First-principles data

Within r2SCAN molecular dynamics, the recoil ejection of Cu from the surface of initially bare Cu(111), then modified (added H: 9.1 per nm²) (kick along the outward normal to the Cu atom, which has 9 Cu-Cu and 2 Cu-H bonds to the surface and lies 0.93 Å below the highest atom, 0.66 nm² cell at 0 K, one trajectory after a recoil of 5.27 eV) is found to have a peak retarding force on the recoiling copper atom of 2.20 eV/Å, a Cu rise at F$_{max}$ of 2.71 Å, a polar emission angle as the Cu comes clear of the surface of 3 °, an in-plane E$_{k}$ of the Cu recoil as it escapes the surface of 0.00 eV, a slab kinetic energy as the Cu atom clears the surface of 0.15 eV and a largest slab-atom displacement at the moment the ejected Cu comes clear of 0.30 Å.